Calculated properties

aluminum nitride AlN, Hᵢ-Hf(Al), charge +1, spin 1/2, about Cs symmetry, nucleus: Al with 4 N at 1.88 to 1.90 Å, 4.06 Å from the atom with the most spin by DD-PBE0 on HSE06 geometries (remark: this charge is never the stable one) -> quadrupole coupling eQVzz/h of ²⁷Al 3.23 MHz, net spin on the atom (in its Voronoi cell) 0.009 electrons